Simulation summary

r2SCAN+rVV10 gives the reaction Be (adatom) + Ga (top layer) → Be (top layer) + Ga (adatom) (incorporation of an adatom) on clean GaSb (110) (A = 1.58 nm² per surface cell) a Bader charge of Be in the topmost layer of 1.49 e.
r²SCAN predicts that the H–Ti complex (H_i–Ti_Ga) in β-Ga2O3 (Ga site with 6 O ligands, mean bond length 2.00 Å, net spin moment 0 μB when the charge is +2 and 1 μB when it is +1, metastable geometry at charge +1) (remark: the pair isn't bound at some charges; the host also self-traps holes; such values missed their lab check) has an emission bandwidth at 0 K for hole capture by a center of charge +1 of 0.56 eV.